DFT results

Ho₅Tl₃ (space group P6₃/mcm, no. 193) by DFT (r2SCAN) -> volume 28.4 Å³/atom
Nb3SeI4Br3 (space group P3m1) by r2SCAN+rVV10 -> hole mass (in the ab plane) 6.3 m_e, hole mass (along c) 8.3 m_e
CaIrSn (space group Pnma) by DFT (r2SCAN) -> states at Fermi level with spin-orbit coupling 0.55 per eV per atom
Rb₂OsBr₂Cl₄ (space group Fmmm, no. 69) by r2SCAN+rVV10 -> Neel temperature 63 K, mean field temperature 84 K, Curie Weiss temperature -84 K, magnon bandwidth 22 meV, fastest magnon speed 16 km/s, slowest magnon speed 9.8 km/s